PuRb2O2F4 [C2/m] by r2SCAN+U => magnetic moment per atom 0.22 μB/atom